crystal  space group  method  result
RbK2AsBr6  R3  DFT-HSE06  calculated E_gap 3.93 eV
Rb₂AmP₄O₁₂  No. 82  DFT-r2SCAN  distance to the convex hull 42 meV per atom; cohesive energy (E_coh) 5.24 eV per atom; crystal density 4.06 g/cm³; formation enthalpy with spin-orbit coupling -2.516 eV per atom